Computed values

At the rev-vdW-DF2 level, the reaction Ru(Me-amd)2(CO)2* → Ru(Me-amd)2(CO)* + CO* on Al-terminated RuAl(100) (Me-amd: N,N'-dimethylacetamidinate) (remark: DFT didn't follow the whole path) shows a transition-state Ru–C bond length for the bond being broken of 2.81 angstrom, a modulus of the imaginary harmonic frequency of the transition structure on a rigid slab of 41 1/cm, a transition-state net Bader charge of the adsorbate of -2.50 e and a ΔE_ZPE‡ for the forward reaction of -0.02 eV.